{"compound": "the aqueous reaction H2O + Si(OH)2(SiH3)2 → Si(OH)3(SiH3) + SiH4", "system": "undissociated molecules at 1 mol/L in pure water, no explicit solvent", "method": "ωB97M-V/C-PCM//B3LYP-D4", "remark": "checked against only a few measurements", "Gibbs energy of reaction at 25 °C [kJ/mol]": -131.7}
{"compound": "dissociation of adsorbed CH₂C(CH₂)NCH into adsorbed CH₂C(CH₂)N and CH on the Si-terminated CoSi₂(111) surface", "method": "harmonic transition-state theory on optB88-vdW//rev-vdW-DF2", "remark": "the same calculation in rev-vdW-DF2 missed its lab check on barriers", "log10 of the forward rate constant in s⁻¹ (200 °C)": 4.1, "log10 of the forward rate constant in s⁻¹ (300 °C)": 5.6, "log10 of the forward rate constant in s⁻¹ (400 °C)": 6.7, "log10 of the backward rate constant in s⁻¹ (300 °C, per site at unit coverages)": 7.3}
{"compound": "aqueous cleavage of the Si-Si bond of Si(SiH3)(PH2)(OH)-SiH3 (a cluster model of silicon with phosphorus) by F⁻", "system": "3 further explicit waters, etchant at 1 mol/L, associative path", "method": "r2SCAN-D4/SMD//B3LYP-D4", "remark": "this method missed its lab check; the change with temperature is unreliable", "log10 of the Eyring rate per bond in s⁻¹ (80 °C, 1 mol/L of etchant)": 0.9}
{"compound": "H atom transfer from adsorbed COOH to the Si-terminated TaSi₂(10-12) surface, leaving CO₂*", "method": "rev-vdW-DF2", "remark": "not checked against measurements; the surface itself rearranges", "reaction energy (each species adsorbed separately) [eV]": -0.15}
{"compound": "OH⁻ attack on a Si(CH₃)(OH)₂-NHSiH₃ cluster representing SiCN with Si–N bond rupture in aqueous medium", "system": "3 further explicit waters, etchant at 1 mol/L, associative path", "method": "PBE0-D3(BJ)/SMD//B3LYP-D4", "remark": "this method missed its lab check", "Gibbs energy of the reactant complex relative to the separated reactants (25 °C) [kJ/mol]": 5.7, "Gibbs energy of the first transition state relative to the separated reactants (Si-O forms, 25 °C) [kJ/mol]": 56.7, "Gibbs energy of the intermediate relative to the separated reactants (adduct, 25 °C) [kJ/mol]": 44.6, "Gibbs energy of the second transition state relative to the separated reactants (Si-N breaks and H transfer, 25 °C) [kJ/mol]": 67.3, "Gibbs energy of the product complex relative to the separated reactants (25 °C) [kJ/mol]": -33.9}
{"compound": "Mo", "space_group": "Im-3m", "system": "Mo divacancy", "method": "r2SCAN", "remark": "this method missed its lab check on diffusion in compounds, but not in pure metals", "formation energy [eV]": 6.07}
{"compound": "reaction C2H6* → 2 CH3* on Si-terminated C49-TiSi2(021) (axes a < c < b)", "method": "rev-vdW-DF2", "remark": "this method missed its lab check", "activation barrier from the adsorbed reactant [eV]": 2.22, "energy of the transition state relative to the gas-phase reactant [eV]": 2.02}
{"compound": "HCl adsorbed on Si(100)-(2×1), with one F on each dimer atom", "system": "coverage 0.85 per nm², intact", "method": "RPBE-D3//r2SCAN+rVV10", "remark": "not checked against measurements", "adsorption energy (negative if bound) [eV]": -0.10}
{"compound": "amorphous InGaZnO4 of low density (4.75 g/cm³)", "system": "O atom (of a hydroxyl; neighbours In at 2.12 Å (which has 5 O), In at 2.40 Å (5 O); H at 0.979 Å; 0.98 Å from the defect) at interstitial H (charge +1; as a hydroxyl; nearest metals In at 2.6 Å, In at 2.6 Å, In at 3.0 Å, Ga at 3.0 Å and Zn at 3.3 Å)", "method": "HSE06 ΔSCF on r2SCAN geometries", "remark": "a learned potential made the glass; without the cell's charged background, about 0.2 eV higher per unit of positive charge", "core-level O 1s binding-energy shift (relative to its element's mean in the defect-free film) [eV]": 1.39}
{"compound": "gas-phase dissociation CrO2Me2⁻ → Cr(O)Me2⁻ + O", "method": "ωB97M-V//ωB97X-D3(BJ)", "remark": "not checked against measurements; unsure, as CCSD(T) disagrees; the double hybrid and the other functionals disagree", "dissociation energy at 0 K [eV]": 5.70}
{"compound": "vacancy-compensated Ca-doped Pca2₁ ZrO₂, Ca on 3.12% of cation sites and vacancies on 1.56% of O sites", "system": "(001) film at +1% biaxial strain, one quasi-random Zr31CaO63 cell, single domain, axis 1 the long one and 3 along the polarization as counted from fluorite", "method": "PBEsol", "remark": "not checked against measurements", "piezoelectric constant d33,f of a clamped film (along its normal) [pm/V]": -4.90}
{"compound": "MoO₂(NH)Cl(ad) → MoO₂NCl(ad) + H(ad) on β-Mo₂N(001) (Mo/N-terminated)", "method": "harmonic transition-state theory on RPBE//rev-vdW-DF2", "log10 of the backward rate constant in s⁻¹ (300 °C, per site at unit coverages)": 3.9}
{"compound": "interstitial H in amorphous In-Ga-Zn-O with an In:Ga:Zn atomic ratio of 1:1:2", "system": "charge -1, with H bonded to Zn at 1.77 Å, In at 1.80 Å, and 2.60 Å from the nearest O", "method": "r2SCAN", "remark": "a learned potential made the glass; this method's wavenumbers just missed their lab check", "highest harmonic wavenumber of H [cm-1]": 1671, "Bader charge of H [e]": -0.42}
{"compound": "[AlMe2(OiPr)]2 adsorbed on bare Cu(111)", "system": "coverage 0.67 per nm², intact", "method": "rev-vdW-DF2", "remark": "the same calculation in r2SCAN+rVV10 missed its lab check", "adsorption energy (negative if bound) [eV]": -0.89}
{"compound": "tetragonal (P42/nmc) HfO2 with Ce on 37.5% of the cation sites", "system": "stress-free, one quasi-random Hf20Ce12O64 cell", "method": "PBEsol", "remark": "the same calculation in r2SCAN+rVV10 missed its lab check; the tetragonal cell is distorted, and is tetragonal only on average", "mean static permittivity (at fixed strain)": 32.2, "lowest principal static permittivity (at fixed strain)": 26.7, "middle principal static permittivity (at fixed strain)": 34.6, "highest principal static permittivity (at fixed strain)": 35.3}
{"compound": "TiN(100) (clean surface)", "system": "C atom (in C4F6; bonded to 2 F and 2 C; one of 2 alike) of reacted octafluorocyclobutane (split into C4F6 (on Ti) and 2 × F (on Ti)), coverage 0.86 per nm²", "method": "PBEsol ΔSCF on r2SCAN+rVV10 geometries", "remark": "not checked against measurements; other products may be lower", "core-level C 1s binding-energy shift (relative to C bonded to 2 F and 2 C in gaseous C4F8, after adding the adsorbate-free surface's work function) [eV]": -3.21}
{"compound": "antipolar orthorhombic (Pbca) ZrO₂ doped with 6.25 cat.% Si", "system": "clamped to the polar phase's (111) plane at -1% biaxial strain, in its own lowest orientation, one quasi-random Zr30Si2O64 cell", "method": "r2SCAN", "remark": "not checked against measurements", "energy relative to the polar Pca21 film [meV per formula unit]": 26.3}
{"compound": "Y(MeCp)3 adsorbed on hydroxylated α-Al2O3(0001), with 15.3 bridging OH per nm²", "system": "coverage 0.73 per nm², intact", "method": "r2SCAN+rVV10", "deformation energy of the surface [eV]": 0.02, "deformation energy of the adsorbate [eV]": 0.08, "interaction energy of the deformed adsorbate and surface [eV]": -1.04, "nonlocal dispersion term of the adsorption energy [eV]": -0.69}
{"compound": "otherwise H-covered 4H-SiC(0001)", "system": "reaction NH2* → NH* + H* (decomposition of an adsorbed fragment; the group's H moves to a surface Si atom that is two bonds from its site) at two neighbouring top atoms (Si-NH2 and bare Si), 0.98 nm² cell", "method": "r2SCAN+rVV10", "remark": "this method missed its lab check on barriers", "activation barrier [eV]": 1.76, "reverse barrier [eV]": 0.72}
{"compound": "reaction Ru(acac)* → Ru* + acac* on Ru(10-15)", "system": "acac: acetylacetonate", "method": "rev-vdW-DF2", "Ru-O distance in the transition state (breaking bond) [Å]": 2.85, "magnitude of the transition state's imaginary frequency (rigid slab) [cm-1]": 67, "net Bader charge on the adsorbate in the transition state [e]": -0.84, "zero-point correction to the forward barrier [eV]": -0.01}
{"compound": "decomposition of adsorbed CH₃C to adsorbed CH₃ and adsorbed atomic carbon on the Ni(111) surface", "method": "harmonic transition-state theory on RPBE//rev-vdW-DF2", "log10 of the forward rate constant in s⁻¹ (200 °C)": -8.9, "log10 of the forward rate constant in s⁻¹ (300 °C)": -5.0, "log10 of the forward rate constant in s⁻¹ (400 °C)": -2.3, "log10 of the backward rate constant in s⁻¹ (300 °C, per site at unit coverages)": 6.2}
{"compound": "lutetium-doped Hf₀.₅Zr₀.₅O₂, antipolar orthorhombic phase (Pbca), 18.8% of cation sites doped, 4.69% of oxygen sites vacant as compensation", "system": "stress-free, one quasi-random Hf13Zr13Lu6O61 cell", "method": "PBEsol", "remark": "not checked against measurements; a more distorted form of the stress-free antipolar phase is lower", "calculated band gap (counting any defect levels) [eV]": 3.76}
{"compound": "Co(0001) (clean surface)", "system": "MoO2Cl2 adsorbed on a full inhibitor layer of (dimethylamino)trimethylsilane (bound by SiMe3(NMe2) → SiC5H14N* + ½ H2; 2.0 per nm²), 1.47 nm² cell", "method": "optB88-vdW//r2SCAN+rVV10", "remark": "not checked against measurements", "molecular adsorption energy (negative if bound) [eV]": -2.49}
{"compound": "SiO₂(101) (α-cristobalite, single SiOH: 4.9 nm⁻²)", "system": "F atom (in F4HOW; bonded to W; one of 4 alike) of the adsorbed product of the step O-WF5* + H2O → O-WF4(OH)* + HF (earlier: WF6 binds at O-H and loses F as HF), coverage 0.61 per nm²", "method": "PBEsol ΔSCF on r2SCAN+rVV10 geometries", "remark": "its lab check passed, but had no case like this; the product may have lower forms; less sure, as electrons probably drifted into a level that the hole pulls down", "core-level F 1s binding energy (from the vacuum level of the adsorbate-free surface, calibrated to one measured line) [eV]": 691.26}